compound	symmetry	functional	remark	formation energy per atom [eV atom⁻¹]
Mg$_2$HgZn$_3$Se$_6$	#156	SevenNet-l3i5 (machine-learned potential)	-	-0.78
Sc$_3$Ag$_2$Zn	#123	HSE06	-	-0.33
TaVPd$_2$Si$_4$	#123	PBEsol	-	-0.42
Pb2Hg2STe3	R3m	MACE-MPA-0 (machine-learned potential)	-	-0.18
AgHg$_2$ScSe$_3$S	#8	AM05	doubtful: it includes the strain energy of another functional's geometry	-0.56
Ce$_3$Ni$_2$O$_6$	#139	r²SCAN	doubtful	-2.81
LaOs$_2$B$_2$	#70	r²SCAN+rVV10	-	-0.50
TaSi$_4$C$_5$	#8	PBEsol	-	0.57
TaPt$_2$S$_2$Se$_4$	#156	RPA@r²SCAN	-	-0.59
ScAsO$_4$	#14	r²SCAN	-	-2.40
MgLaPdAg	#160	WC	doubtful: it includes the strain energy of another functional's geometry	-0.49
NiPt$_2$Pd	#123	LDA	doubtful	-0.06
BeAu$_2$SiSe$_4$	#121	optPBE-vdW	-	-0.19
Pb$_3$HgTe$_4$	#6	SevenNet-l3i5 (machine-learned potential)	doubtful: it relaxed to a cell whose proportions differ from the given one's by over 8%	-0.25
HfRhNiCu	#47	MACE-MPA-0 (machine-learned potential)	-	-0.58
TiMo3N4	P-3m1	r²SCAN+SOC	-	-0.81